Calculated properties

MgScPt (space group Pnma)
functional: DFT-r2SCAN
a-axis length: 6.670 angstrom
cell parameter along the b axis: 4.115 angstrom
lattice constant c: 8.285 angstrom

O1-nickel dioxide (space group P-3m1), Br at the O position, 8.33% Br
functional: r²SCAN+D3(BJ)
a-axis length: 2.814 angstrom
lattice constant c: 4.789 angstrom
⟨d⟩ from the doped site to its 3 NNs: 2.441 angstrom
change in cell volume per atom: 12.73 %

LaMnNP (space group P4/nmm), Y at the La position, 1 in 8
functional: DFT-PBEsol
a-axis length: 3.749 angstrom
lattice constant c: 8.156 angstrom
⟨d⟩ from the doped site to its 5 NNs: 2.533 angstrom
change in cell volume per atom: -1.162 %

Mg2InBi (space group Pmmn)
functional: DFT-PBEsol
a-axis length: 5.323 angstrom
cell parameter along the b axis: 7.012 angstrom
lattice constant c: 5.303 angstrom
ρ_calc: 6.248 g/cm^3
mean nearest-neighbor separation: 3.149 angstrom
separation of the closest pair of atoms: 3.138 angstrom

Y8Sb3Te4S (space group R-3m), Sn at the Sb position, 1 in 6
functional: DFT-r2SCAN
a-axis length: 8.621 angstrom
lattice constant c: 21.36 angstrom
⟨d⟩ from the doped site to its 6 NNs: 2.992 angstrom
change in cell volume per atom: 0.211 %

AuAg5Zn6 (space group Cmmm)
functional: DFT-r2SCAN
a-axis length: 4.424 angstrom
cell parameter along the b axis: 13.24 angstrom
lattice constant c: 6.357 angstrom
ρ_calc: 10.07 g/cm^3
mean nearest-neighbor separation: 2.703 angstrom
separation of the closest pair of atoms: 2.697 angstrom

Zn7Al (space group P-6m2)
functional: DFT-r2SCAN
a-axis length: 5.179 angstrom
lattice constant c: 5.151 angstrom

Li2B2S5 (space group Cmcm), Si substituting for B, 1 in 8
functional: DFT-HSE06
a-axis length: 16.09 angstrom
cell parameter along the b axis: 6.585 angstrom
lattice constant c: 6.866 angstrom
⟨d⟩ from the doped site to its 3 NNs: 2.109 angstrom
change in cell volume per atom: 0.486 %

ordered In0.5Al0.5S (space group I4/mcm)
functional: DFT-r2SCAN
a-axis length: 7.906 angstrom
lattice constant c: 5.841 angstrom

In3Ga3SSe5, Pb substituting for Ga (next to 1 In, 2 S and 1 Se) in a sheet, 1 in 9
functional: DFT-r2SCAN
a-axis length: 3.927 angstrom
cell parameter along the b axis: 20.26 angstrom
thickness excluding van der Waals radii: 5.728 angstrom
⟨d⟩ from the doped site to its 4 NNs: 2.816 angstrom
relative variation of the area per atom: 2.171 %

spinel CdAl2O4 (space group Fd-3m)
functional: DFT-HSE06
a-axis length: 8.383 angstrom
ρ_calc: 5.195 g/cm^3
mean nearest-neighbor separation: 1.965 angstrom
average distance d_avg from Cd to the 4 nearest atoms: 2.110 angstrom

AgZn2AlTe4 (space group I-42m), Pt at the Ag position, 1 in 4
functional: DFT-r2SCAN
a-axis length: 6.167 angstrom
lattice constant c: 12.31 angstrom
⟨d⟩ from the doped site to its 4 NNs: 2.641 angstrom
change in cell volume per atom: -1.149 %